| crystal | symmetry | functional | theoretical energy band gap [eV] |
|---|---|---|---|
| tetragonal CuHPY | P4/nmm | HSE06 | 0.00 |
| orthorhombic BaGaLaO4 | P212121 | HSE06 | 5.66 |